First-principles data

When polar o-Hf$_{0.5}$Zr$_{0.5}$O$_{2}$ with 3.12% of the cations replaced by Ba and 1.56% of the O sites left vacant as compensation ((001) film, equibiaxial strain +1%, one SQS realization, cell contents Zr$_{16}$Hf$_{15}$BaO$_{63}$) is calculated with r²SCAN+rVV10, the average Bader charge of Zr is 2.69 e.